DFT results

Within LAK, YMgAl in P-62m is found to have a D(E) averaged from about 0.2 eV below to about 0.2 eV above EF of 0.473 states/eV per atom.

Within LDA, NiAuHf2 in Amm2 is found to have a D(E) averaged from about 0.2 eV below to about 0.2 eV above EF of 0.980 states/eV per atom and a Fermi-surface average of vF of 2.391 10⁵ m/s.

Within PBEsol, Sn5GeSi3C in Cm ((001)-plane biaxial strain: -4.5%) is found to have a D(E) averaged from about 0.2 eV below to about 0.2 eV above EF of 0.097 states/eV per atom, a strain energy Es of 37.34 meV atom⁻¹ and a mean in-plane stress σ∥ (positive = tensile) of -5.474 GPa.

Within r²SCAN, CdVPd2 in P4/mmm (on the lattice of MgVPd2) is found to have a D(E) averaged from about 0.2 eV below to about 0.2 eV above EF of 0.737 states/eV per atom, a Fermi-surface average of vF of 3.923 10⁵ m/s, a direction-averaged Drude plasma frequency of 5.232 eV, an ab-plane unscreened plasma frequency of 5.115 eV, a Drude plasma frequency for light polarized along c of 5.458 eV and a product of resistivity and electron mean free path, averaged over directions of 8.896 10⁻¹⁶ Ω m².

Within r²SCAN, Nb2TaHfC2 in P3m1 (lattice fixed to that of TiTaNb2C2) is found to have a D(E) averaged from about 0.2 eV below to about 0.2 eV above EF of 0.538 states/eV per atom, a direction-averaged Drude plasma frequency of 3.403 eV, an ab-plane unscreened plasma frequency of 3.480 eV, a Drude plasma frequency for light polarized along c of 3.244 eV, a product of resistivity and electron mean free path, averaged over directions of 15.34 10⁻¹⁶ Ω m² and a product of resistivity and electron mean free path in the ab plane of 14.91 10⁻¹⁶ Ω m².

Within r2SCAN-L, CuTeF6 in Fm-3m is found to have a D(E) averaged from about 0.2 eV below to about 0.2 eV above EF of 0.216 states/eV per atom.

Al5CoLa in P4/mmm was studied in HSE06, where its D(E) averaged from about 0.2 eV below to about 0.2 eV above EF equals 0.214 states/eV per atom, its Voigt–Reuss–Hill shear modulus equals 70.56 GPa, its VRH-averaged elastic modulus E equals 167.9 GPa, its elastic stiffness constant C11 equals 192.9 GPa, its elastic stiffness constant C12 equals 43.82 GPa and its elastic stiffness constant C13 equals 34.39 GPa.

Within HSE12+SOC, SnTiTe4 in P3m1 is found to have a D(E) averaged from about 0.2 eV below to about 0.2 eV above EF of 0.189 states/eV per atom.

Within r²SCAN, Ba2N2Br in C2/c (-0.8% [100] uniaxial strain) is found to have a D(E) averaged from about 0.2 eV below to about 0.2 eV above EF of 0.453 states/eV per atom, a strain energy Es of 0.221 meV atom⁻¹ and a σ (uniaxial, tension positive) of -0.365 GPa.

Within WC, GaPtBa2 in R3m is found to have a D(E) averaged from about 0.2 eV below to about 0.2 eV above EF of 1.045 states/eV per atom.

HgLiNaF6 in P312 was studied in AM05, where its D(E) averaged from about 0.2 eV below to about 0.2 eV above EF equals 1.111 states/eV per atom.

In3Te4 in R-3m (+0.75% [1-100] uniaxial strain) was studied in r2SCAN+D3(BJ), where its D(E) averaged from about 0.2 eV below to about 0.2 eV above EF equals 0.203 states/eV per atom, its strain energy Es equals 0.336 meV atom⁻¹ and its σ (uniaxial, tension positive) equals 0.417 GPa.

Ga2AgPd2Sc in P-3m1 was studied in r2SCAN+D3(BJ), where its D(E) averaged from about 0.2 eV below to about 0.2 eV above EF equals 0.393 states/eV per atom.

Within LAK, B2 AlRu (under +1.5% shear between [001] and [110]) is found to have a D(E) averaged from about 0.2 eV below to about 0.2 eV above EF of 0.788 states/eV per atom, a Fermi-surface average of vF of 5.635 10⁵ m/s, a strain energy Es of 1.205 meV atom⁻¹ and a shearing stress (τ) of 1.898 GPa.

Within WC, WB2 in R-3m is found to have a D(E) averaged from about 0.2 eV below to about 0.2 eV above EF of 0.298 states/eV per atom.

Within HLE17, L12 Pt3Mn ((110)-plane biaxial strain: +1.6%) is found to have a D(E) averaged from about 0.2 eV below to about 0.2 eV above EF of 0.869 states/eV per atom, a Fermi-surface average of vF of 4.033 10⁵ m/s, a spin polarization ratio near the Fermi energy of -12.99 % and a maximum local spin moment of 4.334 Bohr magnetons. When unstrained Pt3Mn (Cu3Au type, Pm-3m) is measured, the ordered moment is 3.64 μB (for Mn, ordered state).

Zr3MoAu2 in P4/mmm was studied in r²SCAN, where its D(E) averaged from about 0.2 eV below to about 0.2 eV above EF equals 0.845 states/eV per atom, its direction-averaged Drude plasma frequency equals 4.129 eV, its ab-plane unscreened plasma frequency equals 4.379 eV, its Drude plasma frequency for light polarized along c equals 3.577 eV, its product of resistivity and electron mean free path, averaged over directions equals 12.10 10⁻¹⁶ Ω m² and its product of resistivity and electron mean free path in the ab plane equals 10.87 10⁻¹⁶ Ω m².

InNiAu2Cu in P3m1 was studied in PBEsol, where its D(E) averaged from about 0.2 eV below to about 0.2 eV above EF equals 0.563 states/eV per atom, its elastic stiffness constant C11 equals 146.9 GPa, its elastic stiffness constant C12 equals 140.2 GPa, its elastic stiffness constant C13 equals 100.8 GPa, its elastic stiffness constant C33 equals 186.9 GPa and its elastic stiffness constant C44 equals 0.01 GPa.

Within HISS, GaB in R3m is found to have a D(E) averaged from about 0.2 eV below to about 0.2 eV above EF of 0.179 states/eV per atom and a Fermi-surface average of vF of 14.34 10⁵ m/s.

Within vdW-DF3-opt2, PtAgIrNb in Pmmm (lattice fixed to that of NbIrRhPt) is found to have a D(E) averaged from about 0.2 eV below to about 0.2 eV above EF of 1.079 states/eV per atom and a Fermi-surface average of vF of 2.907 10⁵ m/s.

AgZrMg in P63/mmc was studied in LDA, where its D(E) averaged from about 0.2 eV below to about 0.2 eV above EF equals 0.547 states/eV per atom.

Within WC, Cu3Ni in Pm-3m (lattice fixed to that of PtCu3) is found to have a D(E) averaged from about 0.2 eV below to about 0.2 eV above EF of 0.718 states/eV per atom, a Fermi-surface average of vF of 3.711 10⁵ m/s and a maximum local spin moment of 0.000 Bohr magnetons.

Within WC, GaTi4Si in I422 is found to have a D(E) averaged from about 0.2 eV below to about 0.2 eV above EF of 0.903 states/eV per atom.

InPdIrHf in F-43m was studied in r²SCAN, where its D(E) averaged from about 0.2 eV below to about 0.2 eV above EF equals 0.544 states/eV per atom, its Fermi-surface average of vF equals 5.133 10⁵ m/s, its direction-averaged Drude plasma frequency equals 4.896 eV and its product of resistivity and electron mean free path, averaged over directions equals 11.75 10⁻¹⁶ Ω m².